KTiCl3 (space group P63/mmc) by r²SCAN+rVV10 -> V/N 24.6 Å³/atom
Ba2Cu3P4 (space group Ibam, no. 72) by r2SCAN -> V/N 19.9 Å³/atom